First-principles data

H-saturated Si(100)-2×1 (two H per dimer, one on each Si), band of the C-C stretch of CH3 bonded to C (mixed with the wag of CH2 bonded to C and Si; one mode per cell) at the reacting site after the step Si-H* + Si(nPr)(OMe)3 → Si-Si(nPr)(OMe)2* + MeOH, 1.2 nm² cell
functional: r²SCAN+rVV10
remark: the product may have lower forms
share of the named motion in the band: 63 %

alpha-cristobalite SiO$_{2}$ (101) surface carrying 4.9 × 10¹⁴ single silanols/cm², band of the torsion of OH bonded to Si (mixed with the bend of MoH bonded to two N and O; the 2nd highest in wavenumber of 3 such; one mode per cell) at the reacting site after the step O-Mo(NMe2)3* → O-MoH(NMe2)2* + MeN=CH2 (earlier: Mo(NMe2)4 binds at O-H and loses NMe2 as HNMe2), 1.6 nm² cell
functional: r²SCAN+rVV10
remark: the product may have lower forms
share of the named motion in the band: 45 %

amorphous InGaZnO$_{4}$ surface carrying 6.9 × 10¹⁴ OH/cm², band of the bend of OH bonded to two Zn (the higher in wavenumber of 2 such; one mode per cell) at the reacting site after the step O-H* + O-WF5* → (O)2WF4* + HF (earlier: WF6 binds at O-H and loses F as HF), 1.2 nm² cell
functional: r²SCAN+rVV10
remark: one small patch, and a learned potential made the glass; the product may have lower forms
share of the named motion in the band: 79 %

hydroxylated (001) surface of monoclinic HfO$_{2}$ with 7.6 bridging OH groups per nm², band of the bend of OH bonded to two Hf (mixed with the symmetric Hf-O stretch of O bonded to two Hf; the 5th highest in wavenumber of 5 such; one mode per cell) at the reacting site after the step O-H* + (O)2HfCl2* → (O)3HfCl* + HCl (earlier: HfCl4 binds at O-H and loses Cl as HCl, then the grafted group loses Cl as HCl to another O-H; one surface proton had also moved), 1.1 nm² cell
functional: r²SCAN+rVV10
remark: the product may have lower forms; less sure, as it couples to atoms that were held
share of the named motion in the band: 34 %

bare Ru(0001) surface, band of the umbrella of CH3 bonded to C (mixed with the antisymmetric deformation of CH3 bonded to C; 5 modes per cell) at the reacting site after the step Cu(acac)2 → Cu(acac)* + acac*, 1.0 nm² cell
functional: r²SCAN+rVV10
remark: the product may have lower forms
share of the named motion in the band: 65 %

β-Si3N4(0001) with 6.0 NH2 and 6.0 NH per nm², band of the rock of CH3 bonded to N (mixed with the antisymmetric deformation of CH3 bonded to N; the highest in wavenumber of 3 such; 2 modes per cell) at the reacting site before the step N-Hf(NH2)(NMe2)2* + NH3 → N-Hf(NH2)2(NMe2)* + HNMe2 (earlier: Hf(NMe2)4 binds at N-H and loses NMe2 as HNMe2, then NH3 replaces the grafted group's NMe2 with NH2, releasing HNMe2), 1.5 nm² cell
functional: r²SCAN+rVV10
share of the named motion in the band: 69 %

hydroxyl-covered (0001) face of alpha-Al$_{2}$O$_{3}$ with 15.3 bridged OH groups/nm², band of the bend of OH bonded to two Al (mixed with the Si-O stretch of O bonded to two Al and Si; the higher in wavenumber of 2 such; 7 modes per cell) at the reacting site before the step O-SiMe3* + ZnEt2 → O-ZnEt* + SiMe3Et (earlier: SiMe3(NMe2) binds at O-H and loses NMe2 as HNMe2), 1.4 nm² cell
functional: r²SCAN+rVV10
share of the named motion in the band: 76 %

bare Mo(110) surface, band of the up-and-down vibration of H bonded to three Mo (mixed with the in-plane vibration of H bonded to three Mo; one mode per cell) at the reacting site after the step Me* → CH2* + H* (earlier: Me is adsorbed alone), 1.1 nm² cell
functional: r²SCAN+rVV10
remark: the product may have lower forms
share of the named motion in the band: 61 %